Calculated properties

cyclo[CH(SiCl2)CHCHCHCH]* → cyclo[CH(SiCl)CHCHCHCH]* + Cl* on Si-terminated IrSi(011) (b < a < c) / rev-vdW-DF2 (remark: not checked against measurements) / reaction energy (each species adsorbed separately): -0.04 eV
clean (0001) facet of Ru, reaction [C2H3O2]* + Ru(PhEt)(Et-chd) → [C2H3O2]Ru(PhEt)* + Et-chd (Ru(PhEt)(Et-chd) = (1-ethyl-1,4-cyclohexadiene)(ethylbenzene)ruthenium) at a full inhibitor layer of acetic acid (bound by AcOH → C2H3O2* + ½ H2; 7.6 per nm²), less one molecule per cell,, surface cell area 1.57 nm² / optB88-vdW//r2SCAN+rVV10 (remark: not checked against measurements) / reaction energy (from the separated reactants to the separated products): 1.98 eV